{"formula": "Al at the Σ11 (332)[1-10] symmetric tilt grain boundary in bcc Mo", "case": "1.07 solute atoms per nm²", "xc": "r²SCAN", "remark": "this method missed its lab check", "segregation energy from its most stable site in bulk Mo (negative if bound) (most stable site) [eV]": -0.19}
{"formula": "complexation equilibrium [ZrF2(H2O)6]²⁺ + F⁻ ⇌ [ZrF3(H2O)5]⁺ + H2O in water", "xc": "r2SCAN-D4/SMD//B3LYP-D4 with 12 explicit outer waters", "remark": "the same calculation in ωB97M-V/SMD missed its lab check; the method's mean absolute error on like measurements is 1.9 log units", "log10 of the binding constant at 25 °C": 2.4}
{"formula": "the gas-phase reaction InEt2(hmds) + NH3 → InEt2(NH2) + SiMe3(NHSiMe3)", "case": "hmds: bis(trimethylsilyl)amido", "xc": "transition-state theory on ωB97M-V//PBE0-D3(BJ)", "remark": "not checked against measurements; the saddle lies below the separated products; the barrier from the reactants' complex may be much higher", "log10 of the rate per molecule in s⁻¹ under 100 Pa of the co-reactant (200 °C)": 0.7, "log10 of the rate per molecule in s⁻¹ under 100 Pa of the co-reactant (300 °C)": 0.9, "log10 of the rate per molecule in s⁻¹ under 100 Pa of the co-reactant (400 °C)": 1.1}
{"formula": "a-InGaZnO4 (cooling rate 270 K/ps)", "case": "O atom (bonded to 2 In and 2 Zn at 1.87 to 2.22 Å), quenched, defect-free, sample ID 3", "xc": "r²SCAN", "remark": "such values missed their lab check; a learned potential made the glass", "quadrupole coupling C_Q of ¹⁷O [MHz]": -1.80, "field-gradient asymmetry η": 0.43}
{"formula": "free-standing α-Al2O3(01-12) thin film (corundum, R-3c, 8 cation layers)", "case": "hkl in the 4.8 × 4.8 × 13.0 Å cell setting, 1 HCl/24 Å² adsorbed on each face", "xc": "r2SCAN+rVV10", "remark": "not checked against measurements; sensitive to the arrangement of H", "magnitude of the difference between its faces' vacuum levels [eV]": 0.00, "change in ionisation energy from the bare film (from the bulk band edge, mean of both faces) [eV]": 1.82}
{"formula": "a-GaZnO (Ga:Zn = 2:1)", "case": "O atom (bonded to 1 Ga and 3 Zn at 1.96 to 2.02 Å), quenched, defect-free, sample ID 2", "xc": "HSE06 on r2SCAN geometries", "remark": "such values missed their lab check; a learned potential made the glass", "quadrupole coupling C_Q of ¹⁷O [MHz]": 3.41}
{"formula": "MoOF2⁺ formation from gas-phase MoO2F2 (e⁻ + MoO2F2 → MoOF2⁺ + O + 2e⁻)", "xc": "PBE0-D3(BJ)//ωB97X-D3(BJ)", "remark": "not checked against measurements", "thermochemical threshold energy at 0 K [eV]": 15.71}
{"formula": "zinc-blende GaAs", "case": "rhenium substituting for gallium", "xc": "DD-RSH-CAM", "highest stable charge [e]": 1}